Relaxed structures from a DFT study of an ordered monolayer of the carboxylic acid C5H10O2 (R-COOH → RCOO* + H*, R = butyl, H* on a surface anion) on bare β-Ga2O3(010)

They can include metastable forms, forms that only their symmetry keeps from distorting, and reference structures, such as a clean host or a free molecule. Many lattices were held, and may come from another functional. Learned potentials proposed many of the starting structures, and made any amorphous part.

A slab (15 C, 24 Ga, 30 H and 42 O atoms), relaxed in rev-vdW-DF2 with the first 20 atoms held:
111
Lattice="2.8843 11.8541 0 -5.7975 0 0 0 0 36" pbc="T T F"
O -4.342 0.069 1.014
O -4.298 3.641 1.036
O -1.664 3.983 1
O -1.263 7.878 1
O 1.372 8.219 1.035
O 1.416 11.791 1.014
Ga -4.383 1.8 1.404
Ga -0.049 4.481 1.366
Ga -2.877 7.38 1.366
Ga 1.456 10.06 1.404
Ga -1.458 0.983 2.488
Ga -2.792 4.064 2.47
Ga -0.135 7.796 2.471
Ga -1.469 10.877 2.488
O 0.099 5.854 2.574
O -3.025 6.006 2.574
O 0.068 2.008 2.723
O -2.979 2.07 2.684
O 0.053 9.79 2.684
O -2.995 9.852 2.723
O -1.497 0.03 4.14
O -1.627 4.063 4.117
O -1.299 7.79 4.102
O 1.295 7.971 4.136
O -1.437 11.844 4.14
O -4.228 3.887 4.155
Ga 0.001 4.917 4.225
Ga -2.93 6.95 4.2
Ga -4.473 1.914 4.263
Ga 1.534 9.957 4.252
Ga -0.128 7.812 5.647
Ga -1.47 1.049 5.684
O -3.04 2.078 5.71
Ga -2.789 4.044 5.672
O -3.001 5.943 5.731
O 0.102 9.795 5.683
Ga -1.469 10.819 5.683
O 0.129 1.96 5.784
O 0.031 5.903 5.772
O -3.059 9.893 5.753
O -1.384 7.871 7.182
O 1.312 7.984 7.21
O -1.49 0.034 7.251
Ga -4.448 1.876 7.307
O -4.294 3.878 7.299
O -1.614 4.073 7.275
Ga -2.954 6.939 7.295
Ga 1.512 9.959 7.274
O -1.439 11.794 7.281
Ga -0.015 4.987 7.417
O -3.058 2.057 8.639
O 0.165 9.729 8.648
Ga -2.871 3.986 8.716
Ga -0.198 7.85 8.671
Ga -1.599 1.006 8.812
O -3.062 10.069 8.833
Ga -1.354 10.72 8.8
O 0.047 1.847 8.852
O -3.103 5.927 8.873
O 0.16 6.05 8.924
H -4.122 6.007 9.107
H 0.335 2.382 9.627
H -3.279 9.451 9.605
O -1.303 8.361 10.178
O -1.742 0.152 10.531
O -1.915 3.715 10.483
O -4.127 3.767 10.53
O -1.079 11.542 10.514
C -2.246 7.831 10.912
O -3.419 8.274 10.861
C -3.021 3.597 11.139
C 0.061 11.612 11.094
H -1.364 5.947 11.228
C -1.793 6.749 11.856
H 0.063 7.799 12.224
H -2.66 6.349 12.404
H 1.841 9.935 12.516
H -1.307 1.899 12.619
C -2.982 3.27 12.609
C 0.118 11.23 12.55
H -0.622 10.426 12.698
H -3.766 2.515 12.803
H -0.864 3.584 12.824
H 0.439 5.443 12.842
C -0.7 7.26 12.813
H 2.227 11.624 12.863
H -3.156 0.248 13.115
C -1.613 2.833 13.123
H -3.322 4.178 13.143
C 1.495 10.824 13.073
H -1.135 7.985 13.528
C -0.014 6.131 13.581
H -4.005 7.267 14.015
H -0.766 5.544 14.14
C 1.056 6.643 14.546
C -1.586 2.644 14.639
H -2.608 9.202 14.616
C 1.459 10.524 14.573
H 0.202 1.393 14.657
H 0.721 9.724 14.767
H -2.307 1.856 14.931
H 0.515 3.117 14.964
H -4.197 5.816 15.033
H -2.225 10.901 14.972
H -1.941 3.57 15.129
C -2.976 10.108 15.123
H 1.094 11.414 15.119
C -0.192 2.294 15.158
H 0.611 7.26 15.344
H -0.194 2.1 16.242
H -3.022 9.892 16.202

A slab (15 C, 24 Ga, 30 H and 42 O atoms), relaxed in rev-vdW-DF2 with the first 20 atoms held:
111
Lattice="2.8843 11.8541 0 -5.7975 0 0 0 0 36" pbc="T T F"
O -4.342 0.069 1.014
O -4.298 3.641 1.036
O -1.664 3.983 1
O -1.263 7.878 1
O 1.372 8.219 1.035
O 1.416 11.791 1.014
Ga -4.383 1.8 1.404
Ga -0.049 4.481 1.366
Ga -2.877 7.38 1.366
Ga 1.456 10.06 1.404
Ga -1.458 0.983 2.488
Ga -2.792 4.064 2.47
Ga -0.135 7.796 2.471
Ga -1.469 10.877 2.488
O 0.099 5.854 2.574
O -3.025 6.006 2.574
O 0.068 2.008 2.723
O -2.979 2.07 2.684
O 0.053 9.79 2.684
O -2.995 9.852 2.723
O -1.494 0.027 4.141
O -4.226 3.886 4.149
O -1.628 4.063 4.116
O -1.299 7.791 4.104
O 1.296 7.971 4.143
O -1.435 11.841 4.138
Ga 0.002 4.913 4.214
Ga -2.93 6.946 4.21
Ga -4.469 1.912 4.261
Ga 1.538 9.954 4.256
Ga -0.131 7.813 5.647
Ga -1.463 1.047 5.686
O -3.034 2.075 5.702
Ga -2.793 4.046 5.67
O -2.996 5.944 5.74
O 0.107 9.791 5.693
Ga -1.463 10.818 5.68
O 0.133 1.963 5.779
O 0.038 5.903 5.76
O -3.053 9.891 5.758
O -1.378 7.832 7.19
O 1.313 7.977 7.239
O -1.477 0.04 7.261
Ga -4.432 1.884 7.3
O -4.287 3.874 7.268
O -1.609 4.045 7.269
Ga 1.532 9.961 7.285
O -1.429 11.807 7.268
Ga -0.017 4.937 7.358
Ga -2.958 6.89 7.351
O -3.047 2.087 8.63
Ga -2.874 4.033 8.732
Ga -0.191 7.883 8.651
O 0.173 9.755 8.656
Ga -1.587 1.042 8.809
O 0.067 1.862 8.849
O -3.025 10.045 8.826
Ga -1.341 10.757 8.793
O -3.124 5.9 8.886
O 0.185 6.023 8.908
H 1.254 5.964 9.082
H 0.382 2.381 9.628
H -3.233 9.424 9.603
O -1.254 8.302 10.189
O -1.728 0.166 10.521
O -4.224 3.704 10.533
O -2.005 3.711 10.534
O -1.068 11.57 10.505
O -3.385 8.282 10.834
C -2.227 7.804 10.909
C 0.077 11.624 11.082
C -3.126 3.559 11.158
H -1.425 5.894 11.285
C -1.822 6.733 11.884
H 0.079 7.708 12.239
H -2.709 6.382 12.436
H 1.868 9.941 12.491
C 0.13 11.215 12.53
C -3.107 3.23 12.63
H -1.407 1.889 12.67
H -0.598 10.396 12.654
H -3.883 2.465 12.812
C -0.718 7.23 12.836
H -0.999 3.579 12.883
H 2.234 11.629 12.861
H 0.343 5.371 12.969
H -3.164 0.213 13.109
C 1.509 10.819 13.056
C -1.74 2.816 13.169
H -3.467 4.135 13.157
H -1.128 8.006 13.511
C -0.105 6.104 13.666
H 1.733 7.181 14.127
H -0.899 5.567 14.218
H -2.608 9.171 14.591
C 1.465 10.5 14.552
H 0.057 1.384 14.745
C -1.735 2.628 14.686
C 0.952 6.605 14.65
H 0.727 9.697 14.731
H -2.453 1.834 14.968
H 0.361 3.113 15.029
H -2.218 10.868 14.956
C -2.973 10.076 15.103
H 1.096 11.383 15.107
C -0.346 2.291 15.227
H -2.106 3.552 15.169
H -4.355 5.774 15.183
H 0.505 7.268 15.411
H -3.021 9.855 16.18
H -0.361 2.114 16.314

A slab (15 C, 24 Ga, 30 H and 42 O atoms), relaxed in rev-vdW-DF2 with the first 20 atoms held:
111
Lattice="2.8843 11.8541 0 -5.7975 0 0 0 0 36" pbc="T T F"
O -4.342 0.069 1.014
O -4.298 3.641 1.036
O -1.664 3.983 1
O -1.263 7.878 1
O 1.372 8.219 1.035
O 1.416 11.791 1.014
Ga -4.383 1.8 1.404
Ga -0.049 4.481 1.366
Ga -2.877 7.38 1.366
Ga 1.456 10.06 1.404
Ga -1.458 0.983 2.488
Ga -2.792 4.064 2.47
Ga -0.135 7.796 2.471
Ga -1.469 10.877 2.488
O 0.099 5.854 2.574
O -3.025 6.006 2.574
O 0.068 2.008 2.723
O -2.979 2.07 2.684
O 0.053 9.79 2.684
O -2.995 9.852 2.723
O -1.492 0.019 4.14
O -4.226 3.884 4.144
O -1.63 4.062 4.113
O -1.298 7.802 4.109
O -1.434 11.837 4.138
Ga 0 4.909 4.204
Ga -2.926 6.948 4.214
O 1.299 7.976 4.156
Ga -4.463 1.909 4.256
Ga 1.542 9.948 4.261
Ga -1.455 1.037 5.683
O -3.027 2.059 5.693
Ga -2.798 4.049 5.67
O 0.05 5.908 5.74
O -2.975 5.955 5.749
Ga -0.139 7.815 5.668
O 0.111 9.797 5.711
Ga -1.462 10.815 5.678
O 0.135 1.96 5.77
O -3.056 9.901 5.778
O -4.264 3.867 7.222
O -1.599 3.997 7.244
O -1.346 7.841 7.224
O -1.457 0.04 7.279
Ga -4.411 1.911 7.279
Ga -0.014 4.904 7.307
O 1.335 7.992 7.286
Ga 1.519 9.956 7.305
O -1.426 11.837 7.257
Ga -2.93 6.894 7.373
O -3.047 2.107 8.655
Ga -2.84 4.048 8.735
Ga -0.141 7.866 8.715
O 0.153 9.774 8.687
Ga -1.565 1.098 8.786
O 0.103 1.88 8.848
O 0.129 5.947 8.846
Ga -1.308 10.834 8.786
O -3.151 5.88 8.866
O -2.973 10.041 8.866
H 1.16 5.894 9.068
H -3.003 9.297 9.51
H 0.402 2.433 9.609
O -1.588 8.015 10.22
O -1.696 0.236 10.494
O -4.199 3.778 10.538
O -1.978 3.842 10.566
O -1.016 11.525 10.571
O 0.544 7.81 10.754
C -0.682 7.806 11.109
C 0.145 11.659 11.093
C -3.109 3.78 11.188
H -3.135 6.926 12.418
H 0.991 10.321 12.424
C -1.041 7.491 12.534
C 0.367 11.232 12.521
H -2.879 8.645 12.62
C -3.094 3.73 12.699
H -0.721 6.441 12.684
H -5.094 0.701 12.818
H -1.513 10.221 12.837
C -2.501 7.659 12.946
H -1.868 0.133 12.995
H -2.683 2.743 12.991
H 0.62 3.223 12.963
H -2.348 4.467 13.046
H 0.955 4.946 12.996
H -0.379 8.09 13.179
C -4.457 3.969 13.342
C -0.871 10.945 13.362
C -4.578 0.328 13.722
H -3.898 1.133 14.05
H -0.535 10.454 14.294
C -2.634 7.524 14.465
H 1.061 6.963 14.557
H 2.466 11.024 14.591
H 1.353 8.709 14.729
C -5.583 0.038 14.838
H -2.255 6.532 14.774
C -4.416 3.937 14.87
H -0.448 0.898 15.029
C 1.743 7.71 14.989
H -1.965 8.261 14.95
H -4.001 2.97 15.21
H -0.712 3.386 15.15
H -3.716 4.708 15.239
H -0.407 5.135 15.225
C 0.005 4.149 15.499
H -2.178 11.657 15.781
H 1.699 7.611 16.085
H 0.044 4.098 16.598

A slab (10 C, 24 Ga, 20 H and 40 O atoms), relaxed in rev-vdW-DF2 with the first 20 atoms held:
94
Lattice="2.8843 11.8541 0 -5.7975 0 0 0 0 36" pbc="T T F"
O -4.342 0.069 1.014
O -4.298 3.641 1.036
O -1.664 3.983 1
O -1.263 7.878 1
O 1.372 8.219 1.035
O 1.416 11.791 1.014
Ga -4.383 1.8 1.404
Ga -0.049 4.481 1.366
Ga -2.877 7.38 1.366
Ga 1.456 10.06 1.404
Ga -1.458 0.983 2.488
Ga -2.792 4.064 2.47
Ga -0.135 7.796 2.471
Ga -1.469 10.877 2.488
O 0.099 5.854 2.574
O -3.025 6.006 2.574
O 0.068 2.008 2.723
O -2.979 2.07 2.684
O 0.053 9.79 2.684
O -2.995 9.852 2.723
O -1.497 0.012 4.138
O -4.228 3.886 4.118
O -1.614 4.07 4.073
O -1.297 7.795 4.122
Ga 0.008 4.92 4.198
Ga -2.929 6.949 4.223
O 1.303 7.985 4.172
O -1.436 11.817 4.155
Ga -4.471 1.885 4.274
Ga 1.552 9.953 4.275
Ga -2.812 4.028 5.567
Ga -1.484 1.04 5.681
O -3.042 2.066 5.683
O 0.077 5.921 5.731
Ga -0.141 7.821 5.677
O 0.1 9.786 5.738
Ga -1.464 10.844 5.731
O 0.119 1.943 5.758
O -2.963 5.948 5.763
O -3.059 9.913 5.814
O -4.257 3.874 7.137
O -1.55 3.987 7.098
O -4.331 0.002 7.323
O -1.538 0.062 7.281
Ga 0.006 4.914 7.288
O -1.307 7.749 7.292
O 1.36 7.963 7.321
Ga 1.498 9.986 7.329
Ga -4.586 1.918 7.404
Ga -2.919 6.87 7.407
Ga -2.83 4.027 8.454
Ga -0.067 7.844 8.743
O 0.108 9.767 8.665
Ga -1.483 1.206 8.757
O -3.035 2.233 8.795
O 0.053 2.091 8.853
O -3.04 5.769 8.929
O 0.171 5.88 8.887
O -2.98 9.986 8.858
Ga -1.333 10.84 8.861
H 1.164 5.807 9.139
H -3.294 9.476 9.638
O -1.878 0.275 10.424
O -0.999 8.018 10.54
O 1.213 8.019 10.509
O -1.209 11.686 10.581
H -0.706 3.804 11.041
C -2.981 0.26 11.062
H -3.059 2.945 11.083
C 0.125 8.133 11.164
H -1.824 5.166 11.322
C -1.44 4.225 11.752
C -2.557 3.217 12.029
H -1.053 1.672 12.283
C -2.981 0.742 12.496
H -4.178 6.082 12.531
C 0.117 8.462 12.635
C -2.04 1.935 12.7
H -3.344 3.669 12.659
H -0.892 4.475 12.677
H -0.033 9.557 12.69
H -4.02 0.969 12.784
H -3.533 8.457 12.863
H -0.787 8.015 13.08
H 0.231 11.74 13.117
C 1.382 8.052 13.388
C 1.522 6.535 13.535
H -1.896 2.106 13.78
H 0.592 6.129 13.975
H -2.138 6.479 13.958
C -3.085 6.14 14.406
H 1.359 8.514 14.392
H -3.017 5.049 14.532
H -3.163 6.589 15.41

A slab (10 C, 24 Ga, 20 H and 40 O atoms), relaxed in rev-vdW-DF2 with the first 20 atoms held:
94
Lattice="2.8843 11.8541 0 -5.7975 0 0 0 0 36" pbc="T T F"
O -4.342 0.069 1.014
O -4.298 3.641 1.036
O -1.664 3.983 1
O -1.263 7.878 1
O 1.372 8.219 1.035
O 1.416 11.791 1.014
Ga -4.383 1.8 1.404
Ga -0.049 4.481 1.366
Ga -2.877 7.38 1.366
Ga 1.456 10.06 1.404
Ga -1.458 0.983 2.488
Ga -2.792 4.064 2.47
Ga -0.135 7.796 2.471
Ga -1.469 10.877 2.488
O 0.099 5.854 2.574
O -3.025 6.006 2.574
O 0.068 2.008 2.723
O -2.979 2.07 2.684
O 0.053 9.79 2.684
O -2.995 9.852 2.723
O -1.624 4.063 4.108
O -1.322 7.789 4.062
O 1.299 7.974 4.123
O -1.434 11.841 4.147
O -1.496 0.051 4.156
O -4.229 3.874 4.178
Ga 0.006 4.912 4.219
Ga -2.941 6.934 4.2
Ga -4.486 1.898 4.284
Ga 1.545 9.983 4.275
Ga -0.131 7.843 5.554
Ga -1.481 1.023 5.734
Ga -2.772 4.025 5.656
O -3 5.928 5.737
O 0.119 9.797 5.682
Ga -1.444 10.822 5.703
O 0.12 1.952 5.813
O -3.05 2.077 5.755
O 0.029 5.919 5.756
O -3.056 9.927 5.763
O -1.392 7.942 7.054
O -1.581 4.009 7.231
O 1.321 7.961 7.158
O -1.532 0.002 7.316
Ga -2.924 6.969 7.272
O -1.406 11.8 7.304
Ga -4.498 1.875 7.371
O -4.289 3.937 7.393
Ga -0.024 4.999 7.392
Ga 1.66 9.951 7.413
Ga -0.108 7.871 8.436
O -3.121 2.113 8.737
Ga -2.791 3.975 8.704
Ga -1.652 1.026 8.85
O -0.001 1.822 8.842
O 0.117 9.643 8.821
O -2.959 9.725 8.829
Ga -1.446 10.664 8.798
O -2.87 5.958 8.875
O -0.229 6.117 8.891
H -1.895 6.079 9.143
H 0.185 2.523 9.573
O -1.814 3.895 10.38
O 0.422 3.698 10.545
O -1.204 11.572 10.481
O -1.885 0.276 10.584
C -0.646 4.297 10.821
H 1.211 6.148 10.893
C -3.037 0.06 11.113
H -3.551 8.505 11.158
H -1.451 6.161 11.435
H -0.201 8.163 11.541
C -0.646 5.482 11.764
C 0.695 6.22 11.864
C 0.526 7.696 12.238
C 1.84 8.477 12.184
H -5.058 1.337 12.289
H -3.652 2.404 12.343
H 1.704 9.524 12.5
C -3.189 0.292 12.59
H 1.355 5.722 12.597
C -4.104 1.513 12.814
H -0.976 5.105 12.751
H -3.2 8.022 12.845
H -2.197 0.448 13.039
H -0.77 11.25 13.037
H 0.069 7.781 13.242
H -0.488 2.773 14.004
H 0.901 3.88 14.081
C -4.369 1.776 14.295
C 0.478 2.955 14.504
H -4.796 0.866 14.756
H -3.415 1.968 14.818
H 0.278 3.131 15.572

A slab (10 C, 24 Ga, 20 H and 40 O atoms), relaxed in rev-vdW-DF2 with the first 20 atoms held:
94
Lattice="2.8843 11.8541 0 -5.7975 0 0 0 0 36" pbc="T T F"
O -4.342 0.069 1.014
O -4.298 3.641 1.036
O -1.664 3.983 1
O -1.263 7.878 1
O 1.372 8.219 1.035
O 1.416 11.791 1.014
Ga -4.383 1.8 1.404
Ga -0.049 4.481 1.366
Ga -2.877 7.38 1.366
Ga 1.456 10.06 1.404
Ga -1.458 0.983 2.488
Ga -2.792 4.064 2.47
Ga -0.135 7.796 2.471
Ga -1.469 10.877 2.488
O 0.099 5.854 2.574
O -3.025 6.006 2.574
O 0.068 2.008 2.723
O -2.979 2.07 2.684
O 0.053 9.79 2.684
O -2.995 9.852 2.723
O -1.494 0.016 4.141
O -4.228 3.888 4.121
O -1.612 4.066 4.067
O -1.297 7.799 4.117
Ga 0.007 4.924 4.2
Ga -2.929 6.95 4.225
O 1.303 7.983 4.174
O -1.433 11.811 4.155
Ga -4.474 1.88 4.271
Ga 1.557 9.956 4.277
Ga -2.81 4.028 5.56
Ga -1.486 1.048 5.684
O -3.058 2.059 5.684
O 0.071 5.921 5.739
Ga -0.145 7.825 5.673
O 0.122 9.789 5.742
Ga -1.451 10.835 5.73
O 0.122 1.941 5.756
O -2.942 5.952 5.768
O -3.05 9.909 5.811
O -4.267 3.904 7.143
O -1.566 3.911 7.065
O -1.524 0.067 7.287
Ga -0.032 4.881 7.277
O -1.289 7.841 7.277
O 1.392 7.935 7.34
Ga 1.53 9.99 7.334
O -1.436 11.842 7.32
Ga -4.569 1.908 7.391
Ga -2.863 6.881 7.411
Ga -2.863 4.026 8.442
Ga -1.466 1.231 8.746
Ga 0.006 7.845 8.733
O 0.169 9.773 8.695
O 0.061 2.129 8.829
O -3.047 2.229 8.777
O -2.753 5.77 8.925
O -0.116 5.85 8.881
O -2.943 9.98 8.857
Ga -1.289 10.825 8.857
H -1.105 5.794 9.133
H -3.259 9.461 9.629
O -1.909 0.398 10.456
O 1.229 7.899 10.465
O -0.976 7.97 10.542
O -1.242 11.804 10.495
H -1.323 3.051 10.749
C -3.079 0.544 10.949
C 0.157 7.969 11.159
H -2.654 4.02 11.445
H -0.404 5.158 11.604
C -1.742 3.441 11.693
H -4.172 2.054 11.89
H -3.023 8.949 12.146
C -3.301 1.426 12.151
C -0.706 4.376 12.317
H 0.558 10.209 12.46
C -2.114 2.273 12.614
H 0.203 3.821 12.606
C 0.196 8.076 12.658
H -2.982 11.392 12.66
H -1.231 1.625 12.758
H -3.652 0.766 12.964
H -0.836 8.019 13.028
H 0.753 7.208 13.051
C -3.388 9.308 13.122
C 0.884 9.378 13.114
H -1.102 4.865 13.222
H -1.668 10.583 13.545
C -2.762 10.66 13.455
H -2.369 2.679 13.61
H -3.077 8.55 13.866
H 0.528 9.626 14.13
H 2.648 11.059 14.408

A slab (5 C, 24 Ga, 10 H and 38 O atoms), relaxed in rev-vdW-DF2 with the first 20 atoms held:
77
Lattice="2.8843 11.8541 0 -5.7975 0 0 0 0 36" pbc="T T F"
O -4.342 0.069 1.014
O -4.298 3.641 1.036
O -1.664 3.983 1
O -1.263 7.878 1
O 1.372 8.219 1.035
O 1.416 11.791 1.014
Ga -4.383 1.8 1.404
Ga -0.049 4.481 1.366
Ga -2.877 7.38 1.366
Ga 1.456 10.06 1.404
Ga -1.458 0.983 2.488
Ga -2.792 4.064 2.47
Ga -0.135 7.796 2.471
Ga -1.469 10.877 2.488
O 0.099 5.854 2.574
O -3.025 6.006 2.574
O 0.068 2.008 2.723
O -2.979 2.07 2.684
O 0.053 9.79 2.684
O -2.995 9.852 2.723
O -1.502 0.025 4.144
O -4.237 3.873 4.147
O -1.617 4.058 4.08
O -1.329 7.817 4.074
O 1.294 7.994 4.15
O -1.427 11.824 4.149
Ga 0.003 4.92 4.222
Ga -2.945 6.94 4.215
Ga -4.481 1.887 4.287
Ga 1.558 9.973 4.263
Ga -2.798 4.014 5.595
Ga -0.162 7.837 5.585
Ga -1.49 1.012 5.717
O -3.049 2.047 5.725
O -2.975 5.936 5.741
O 0.114 9.81 5.74
Ga -1.451 10.866 5.73
O 0.134 1.872 5.8
O 0.038 5.939 5.75
O -3.056 9.961 5.794
O -1.549 3.962 7.114
O -1.396 7.934 7.136
O -4.291 3.894 7.172
O 1.379 7.991 7.204
O -1.562 0.025 7.337
Ga 1.525 9.961 7.307
Ga -4.559 1.921 7.439
Ga -0.02 4.97 7.382
Ga -2.906 6.868 7.373
O -1.395 11.808 7.365
Ga -2.861 4.118 8.474
Ga -0.07 7.728 8.468
Ga -1.509 1.252 8.772
O -3.032 2.298 8.848
O 0.082 2.014 8.887
O -2.922 5.868 8.905
O -0.005 5.991 8.907
O 0.121 9.561 8.87
O -2.988 9.895 8.889
Ga -1.305 10.735 8.856
H 2.252 10.092 9.672
O -1.887 0.192 10.382
O -1.206 11.576 10.569
H -4.742 2.321 10.949
C -2.983 0.168 11.045
H -3.853 4.692 11.228
H 0.207 4.58 11.516
H -2.346 2.673 11.757
C -4.511 2.729 11.948
C -4.612 4.254 11.9
C -2.989 0.71 12.442
C -3.133 2.254 12.41
H 0.52 2.324 12.637
H -2.031 0.438 12.912
H -4.463 4.703 12.897
H -3.821 0.266 13.009
H -2.922 2.626 13.428

A slab (5 C, 24 Ga, 10 H and 38 O atoms), relaxed in rev-vdW-DF2 with the first 20 atoms held:
77
Lattice="2.8843 11.8541 0 -5.7975 0 0 0 0 36" pbc="T T F"
O -4.342 0.069 1.014
O -4.298 3.641 1.036
O -1.664 3.983 1
O -1.263 7.878 1
O 1.372 8.219 1.035
O 1.416 11.791 1.014
Ga -4.383 1.8 1.404
Ga -0.049 4.481 1.366
Ga -2.877 7.38 1.366
Ga 1.456 10.06 1.404
Ga -1.458 0.983 2.488
Ga -2.792 4.064 2.47
Ga -0.135 7.796 2.471
Ga -1.469 10.877 2.488
O 0.099 5.854 2.574
O -3.025 6.006 2.574
O 0.068 2.008 2.723
O -2.979 2.07 2.684
O 0.053 9.79 2.684
O -2.995 9.852 2.723
O -1.503 0.037 4.149
O -1.599 4.043 4.074
O -1.31 7.802 4.081
O 1.309 7.988 4.146
O -1.427 11.836 4.143
O -4.221 3.865 4.15
Ga 0.018 4.919 4.214
Ga -2.93 6.939 4.224
Ga -4.485 1.888 4.263
Ga 1.554 9.972 4.285
Ga -2.766 4.024 5.586
Ga -0.129 7.843 5.597
Ga -1.477 0.995 5.731
O -3.042 2.05 5.742
O 0.047 5.922 5.74
O 0.121 9.814 5.727
Ga -1.44 10.848 5.714
O 0.127 1.9 5.793
O -2.967 5.921 5.752
O -3.063 9.987 5.796
O -1.533 3.928 7.138
O -1.38 7.895 7.116
O -4.305 3.867 7.208
O 1.356 7.963 7.171
Ga -4.455 1.9 7.307
O -1.367 11.835 7.334
O -1.534 0.054 7.365
Ga -0.021 4.991 7.373
Ga -2.912 6.893 7.385
Ga 1.62 9.938 7.429
Ga -2.857 4.135 8.473
Ga -0.072 7.739 8.482
O 0.098 9.562 8.845
Ga -1.428 10.6 8.761
Ga -1.624 1.124 8.861
O 0.062 1.959 8.892
O -3.046 2.302 8.879
O -2.93 5.872 8.912
O -0.007 5.988 8.906
O -3.015 9.833 8.87
H -5.172 1.761 9.671
O -1.029 11.664 10.369
O -1.704 0.23 10.55
H 1.966 9.457 10.911
C 0.078 11.614 11.012
H 1.065 7.159 11.335
H -0.241 8.351 11.513
C 0.72 8.014 11.939
C 1.766 9.131 11.945
H -3.077 8.722 12.325
C 0.088 11.034 12.401
H -0.78 10.362 12.479
C 1.396 10.345 12.809
H 2.214 11.083 12.772
H 0.51 7.64 12.956
H -3.004 0.028 13.082
H 1.289 10.039 13.865

A slab (5 C, 24 Ga, 10 H and 38 O atoms), relaxed in rev-vdW-DF2 with the first 20 atoms held:
77
Lattice="2.8843 11.8541 0 -5.7975 0 0 0 0 36" pbc="T T F"
O -4.342 0.069 1.014
O -4.298 3.641 1.036
O -1.664 3.983 1
O -1.263 7.878 1
O 1.372 8.219 1.035
O 1.416 11.791 1.014
Ga -4.383 1.8 1.404
Ga -0.049 4.481 1.366
Ga -2.877 7.38 1.366
Ga 1.456 10.06 1.404
Ga -1.458 0.983 2.488
Ga -2.792 4.064 2.47
Ga -0.135 7.796 2.471
Ga -1.469 10.877 2.488
O 0.099 5.854 2.574
O -3.025 6.006 2.574
O 0.068 2.008 2.723
O -2.979 2.07 2.684
O 0.053 9.79 2.684
O -2.995 9.852 2.723
O -4.236 3.87 4.141
O -1.617 4.069 4.082
O -1.31 7.793 4.084
O 1.306 7.991 4.139
O -1.502 0.033 4.156
Ga 0.007 4.916 4.21
Ga -2.935 6.948 4.199
O -1.43 11.828 4.157
Ga -4.486 1.881 4.297
Ga 1.555 9.982 4.291
Ga -2.809 4.012 5.574
Ga -0.116 7.844 5.579
Ga -1.495 1.007 5.739
O -3.035 2.077 5.731
O -2.999 5.928 5.725
O 0.059 5.927 5.739
O 0.105 9.79 5.73
Ga -1.444 10.854 5.74
O 0.111 1.921 5.799
O -3.048 9.937 5.796
O -4.297 3.893 7.203
O -1.587 4.111 7.159
O -1.348 7.783 7.153
O 1.354 7.961 7.182
O -1.551 0.026 7.35
Ga -2.929 6.912 7.3
Ga 0.002 4.995 7.364
Ga 1.655 9.972 7.445
O -1.401 11.834 7.357
Ga -4.641 1.884 7.47
Ga -2.867 3.981 8.472
Ga -0.06 7.814 8.497
O -0.052 2.136 8.845
O 0.119 9.605 8.828
O -2.936 9.725 8.836
Ga -1.424 10.666 8.83
Ga -1.542 1.157 8.853
O -3.083 2.222 8.877
O -3.094 5.819 8.922
O 0.172 6.037 8.933
H -4.121 5.921 9.136
O -1.746 0.19 10.496
O -1.066 11.493 10.53
H 1.798 9.421 10.933
C 0.083 11.622 11.079
H 0.591 7.274 11.53
H -0.505 8.667 11.67
C 1.614 9.15 11.988
C 0.41 8.21 12.085
H -3.278 8.613 12.322
C 0.217 11.253 12.536
H 2.368 11.064 12.648
C 1.485 10.429 12.827
H -0.698 10.725 12.838
H -2.63 0.345 13.106
H 0.191 7.928 13.129
H 1.472 10.179 13.903
